## OH-terminated m-HfO₂(1̄11) (terminal OH: 2.3 nm⁻², bridging OH: 2.3 nm⁻²), F atom (bonded to C, and to Hf of the surface) of intact adsorbed CHF3, adsorption density 0.76 nm⁻²
r2SCAN ΔSCF on r2SCAN+rVV10 geometries results
remark: not checked against measurements
F 1s CLS vs. C-bonded F in gas-phase CHF₃: -1.19 eV
initial-state contribution to the F 1s core-level shift relative to F bonded to C in gas-phase CHF₃: 0.69 eV
F 1s core-level shift minus its initial-state part, relative to F bonded to C in gas-phase CHF₃: -1.88 eV

## clean Co(0001) surface, tetrakis(dimethylamido)hafnium adsorbed on a full inhibitor layer of 3-hexyne (bound by hexyne → C6H9* + ½ H2; 3.4 per nm²), lateral cell area: 1.47 nm²
optB88-vdW//r2SCAN+rVV10 results
remark: not checked against measurements
adsorption energy for molecular (undissociated) adsorption, negative if favourable: -0.96 eV

## c-indium oxide, Y-for-In substitution (YIn), charge +1, spin 1/2, on the In site with 6 O at a mean 2.19 Å, about C2 symmetry, nucleus: In with 6 O at 2.16 to 2.24 Å, 2.24 Å from the atom with the most spin, mean of 2 alike
PBEsol on HSE06 geometries results
¹¹⁵In nuclear quadrupole coupling constant: 145 MHz
atomic spin population (Voronoi partitioning): -0.003 electrons

## NH₂NH adsorbed on ethylbenzene-precovered Mo(110) (1.1 PhEt/nm²), 1.75 nm² cell, PhEt: ethylbenzene
RPBE//rev-vdW-DF2 results
remark: the same calculation in rev-vdW-DF2 missed its lab check on clean surfaces; the clean surface's cell may differ in width
adsorption energy difference from the bare surface (positive if weaker): 0.17 eV

## cation-anion co-doped ZrO₂ (Al on 12.5% of metal sites, F on 6.25% of anion sites) in the antipolar orthorhombic Pbca phase, fully relaxed, single Zr₂₈Al₄O₆₀F₄ SQS
r2SCAN results
remark: not checked against measurements; the polar phase is strongly distorted; a more distorted form of the stress-free polar phase is lower
energy relative to the polar o-phase (Pca2_1): 18.0 meV per formula unit

## wurtzite zinc oxide in P6₃mc, Mn-for-Zn substitution (MnZn), charge +2, spin 3/2, about Cs symmetry, nucleus: Zn with 4 O at 1.94 to 2.13 Å, 3.28 Å from the atom with the most spin, mean of 3 alike
HSE06 results
remark: the isotropic part lacks core polarization
⁶⁷Zn principal hyperfine coupling constant (smallest in magnitude): 1.71 MHz
principal component of A(⁶⁷Zn) with the second-largest absolute value: 1.82 MHz
principal component of A(⁶⁷Zn) with the largest absolute value: 2.36 MHz

## amorphous In-Ga oxide (In:Ga = 3:1), O atom (bonded to 1 In and 2 Ga; 2.74 Å from the defect) at an O vacancy (charge +2; the missing O was bonded to 2 In and 1 Ga; nearest metals In at 2.4 Å, In at 2.5 Å, Ga at 3.0 Å, In at 3.2 Å and Ga at 3.4 Å)
LAK on r2SCAN geometries results
remark: such values missed their lab check; a learned potential made the glass
¹⁷O quadrupolar coupling constant C_Q: 4.76 MHz

## α-PbO₂-phase TiO₂ with 2 Sb on the Ti sublattice and 2 N on the O sublattice per 8-f.u. supercell, lowest arrangement found, stress-free, space group Pc
HSE06 on r2SCAN+rVV10 geometries results
remark: not checked against measurements; the α-PbO2-type cell's phonons weren't tested
calculated E_gap: 2.99 eV

## Ru(0001), with a quarter layer of O in hcp hollows (2×2), surface O atom (bonded to 3 Ru, and to Si of the adsorbate; 0.4 Å above the adsorbate-free surface's top heavy atom) beside reacted SiMe3Cl (split into C3H9Si (on O) and Cl (on Ru)), coverage 0.99 per nm²
r2SCAN+rVV10 results
remark: other products may be lower
distance from O to its nearest bonded Ru neighbour: 2.17 Å
O-Ru bond length (max): 2.18 Å
surface–adsorbate O–Si bond length: 1.69 Å

## CO adsorbed at the bare (0001) face of α-Al₂O₃, molecularly adsorbed at 0.73 per nm²
ωB97M-V//r2SCAN+rVV10 results
E_ads (negative for stable adsorption): -0.63 eV

## isolated Ru adatom on Pd(111)
RPBE results
remark: the same calculation in r2SCAN+rVV10 missed its lab check on barriers; the slab's magnetism may be an artefact
ΔE_hop, easy direction: 0.110 eV

## zinc-blende indium phosphide in F4̄3m, Mn-for-In substitution (MnIn), charge state -1, 5 unpaired electrons, free-carrier scattering neglected, defect concentration 1 × 10²⁰ cm⁻³
PBEsol (partly with r2SCAN force constants) + T-matrix and Boltzmann transport results
remark: the same calculation in r2SCAN missed its lab check on dopants that give free carriers; leaves out scattering by the defect's spin or reorientation; the change in the bonds probably reaches beyond the atoms calculated
average phonon-defect scattering rate at 0.5 THz due to the mass difference only: 0.016 ns⁻¹
average phonon-defect scattering rate at 1 THz due to the mass difference only: 0.32 ns⁻¹
average phonon-defect scattering rate at 1.5 THz due to the mass difference only: 2.9 ns⁻¹
average phonon-defect scattering rate at 2 THz due to the mass difference only: 20 ns⁻¹
average phonon-defect scattering rate at 3 THz due to the mass difference only: 48 ns⁻¹

## gaseous BH2(NEt2)⁺, doublet, cation of: (diethylamino)borane
ωB97X-D3(BJ) results
ZPE: 4.370 eV

## clean Si(001)-(2×1) surface, band of the Si-H stretch of SiH bonded to Ge and two Si (one mode per cell) at the reacting site after the step SiH3CH3(g) → SiH2CH3* + H* (at the two atoms of one dimer (bare Si and bare Ge)), lateral cell size 2.4 nm²
rev-vdW-DF2 results
remark: the product may have lower forms
harmonic frequency: 2076 1/cm

## surface dissociation step Ti(NH₃)Br* + * → Ti(NH₃)* + Br* on N/Ti-terminated TiN(100)
harmonic transition-state theory on RPBE//rev-vdW-DF2 results
log10(kf/s⁻¹) at 200 °C: 2.1
log10(kf/s⁻¹) at 300 °C: 4.2
log10(kf/s⁻¹) at 400 °C: 5.7

## ScAl in Pm3̄m, 0.2 at% Al above stoichiometry
r2SCAN + dilute-defect thermodynamics results
remark: this method missed its lab check on diffusion in compounds; a lower path may exist
Arrhenius activation energy of diffusion by Sc interstitials at 300 °C, including defect formation and migration: 5.66 eV

## zirconium nitride in Fm3̄m, silver impurity atoms dissolved, chemical potentials bounded by the elemental phases or spontaneous vacancy formation, competing compounds not considered
optB86b-vdW on r2SCAN geometries results
remark: not checked against measurements
Zr-rich equilibrium activation enthalpy of interstitial diffusion, with its most stable site as the zero of energy: 7.02 eV
N-rich equilibrium activation enthalpy of interstitial diffusion, with its most stable site as the zero of energy: 9.67 eV

## clean Pt(111) surface, reaction Ru(tmm)(CO)3 → C7H5O3Ru* + H* (by C-H scission; Ru(tmm)(CO)3 = tricarbonyl(trimethylenemethane)ruthenium) at a full inhibitor layer of ethanol (bound by EtOH → C2H5O* + ½ H2; 4.2 per nm²), less one molecule per cell,, 1.67 nm² slab cell, gas phase at 10 Pa
transition-state theory on rev-vdW-DF2//r2SCAN+rVV10 results
remark: not checked against measurements; assumes that the H is carried off; with estimated vibrations
log10 of net reaction events per site per second at 150 °C, disregarding competing reactions: -10.1
log10 of net reaction events per site per second at 250 °C, disregarding competing reactions: -8.6
log10 of net reaction events per site per second at 350 °C, disregarding competing reactions: -7.5

## 4H-silicon carbide in P6₃mc, vacant Si site complexed with a Cl-for-C substitution (VSi–ClC), 4H polytype, charge +2, spin 3/2, on the hexagonal site of Si and the quasi-cubic site of C, about Cs symmetry, nucleus: Si with 4 C at 1.84 to 1.90 Å, 1.84 Å from the atom with the most spin
r2SCAN on HSE06 geometries results
remark: a state with opposed spins is lower; the ground state is unsure; the isotropic part lacks core polarization
²⁹Si a_iso: 11.9 MHz
silicon-29 dipolar hyperfine coupling constant (A∥ − A_iso)/2: 0.25 MHz

## h-BN (monolayer, free-standing), defect: In_B
HSE06 results
remark: such sites, shapes and spins missed their lab check
total spin moment, charge state 0: 0.0 Bohr magnetons
nearest-neighbor distance of the In atom (to N) in the 0 charge state: 1.97 Å
Bader partial charge on the In atom, cell charge 0: 1.62 e
total spin moment, charge state -1: 1 Bohr magnetons
nearest-neighbor distance of the In atom (to N) in the -1 charge state: 2.09 Å
Bader partial charge on the In atom, cell charge -1: 1.11 e

## the gas-phase oxidative addition RhCl(CO) + H2O → RhH(OH)Cl(CO)
ωB97X-D3(BJ) results
ΔS‡(298 K, 1 bar) from separated reactants on the triplet surface: -111.2 J/(mol K)
change in zero-point energy on going from the free reactants to the triplet transition state: -7.2 kJ/mol

## surface reaction NH₃* + I* → NH₂* + HI* on the Si-terminated TaSi₂(101̄2) surface
harmonic transition-state theory on r2SCAN+rVV10//rev-vdW-DF2 results
remark: the same calculation in rev-vdW-DF2 missed its lab check on barriers
log10 kb (s⁻¹ per site, unit coverages) at 300 °C: 7.9

## gaseous SiH2I2, 10 Pa partial pressure, N₂ buffer gas at 100 Pa
unimolecular rate theory on ωB97M(2)//PBE0-D3(BJ) results
remark: the same calculation in ωB97M-V missed its lab check on main-group rates
log10(total rate constant/s⁻¹) for single-step unimolecular thermal decomposition at 100 °C: -21.0
log10(total rate constant/s⁻¹) for single-step unimolecular thermal decomposition at 200 °C: -13.8
log10(total rate constant/s⁻¹) for single-step unimolecular thermal decomposition at 300 °C: -9.3
log10(total rate constant/s⁻¹) for single-step unimolecular thermal decomposition at 400 °C: -6.1
temperature for a total one-step unimolecular decomposition rate of 0.01 s⁻¹: 605 °C

## the gas-phase abstraction MoHCp(CO)3 + H → MoCp(CO)3 + H2
ωB97X-D3(BJ) results
Hirshfeld atomic charge of molybdenum in product 1: 0.32 e
d(H–H) of the new bond in the second product: 0.76 Å
Mayer BO (new H-H bond, product 2): 1.00